DFT results

* 1T-VS2 (P-3m1), at the lattice parameters of TaS2: DFT-LDA (remark: doubtful) density of states within about 0.2 eV of the Fermi level 0.706 states/eV per atom, spin polarisation near the Fermi level 7.75 %
* NbP (Fm-3m): DFT (PBE) volume 16.3 Å³ per atom
* LuWAs3 (R-3c): PET-MAD-S 1.6 (machine-learned potential) volume 20.9 Å³ per atom
* B2 RhAl (Pm-3m): DFT-LDA volume 12.9 Å³ per atom